With PBEsol, we obtain for S substituting for As in Mg2AsCl (P3m1) (under -1.2% of biaxial strain in the (0001) plane (on the ordered crystal's own axes), 1 in 9) a cell length a of 3.984 Å, a unit cell dimension c of 6.564 Å, a mean distance between the dopant and its 6 nearest neighbours of 2.645 Å and a change in average atomic volume of 0.472 %.
With HSE06@PBE, we obtain for ZrSnGeSiO8 (Pm) a calculated maximum gap around the Fermi energy of 3.734 eV and a calculated highest occupied to lowest unoccupied eigenvalue gap of 3.734 eV.
With r2SCAN, we obtain for rammelsbergite (nickel diarsenide) (Pnnm) a density of electronic states g(E) within roughly 0.2 eV on either side of the Fermi level of 0.354 states/eV per atom.
Calculations on a neutral Ge interstitial in Ge3Si3N8 (P-6) (28-atom cell, from the pure elements) with LDA (remark: doubtful: it includes the strain energy of another functional's geometry) yield a defect formation energy of 5.03 eV.
With SevenNet-0 (machine-learned potential), we obtain for orthorhombic ordered Ga0.6Al0.4As0.2Sb0.8 (Imm2) a formation energy of -0.20 eV atom⁻¹.
Calculations on the (1 1 1) face of diamond-cubic germanium (Fd-3m) (13.3 Å film with H-terminated surfaces) with LDA yield a VBM depth below vacuum of 3.94 eV.
With SevenNet-l3i5+D3(BJ) (machine-learned potential), we obtain for a neutral Si vacancy in hexagonal WSi2 (P6222) (27-atom cell, W-rich) a defect formation energy of 0.52 eV.
Calculations on trigonal Sn2Si4C5Ge (P3m1) with vdW-DF-cx yield a density of electronic states g(E) within roughly 0.4 eV on either side of the Fermi level of 0.128 states/eV per atom.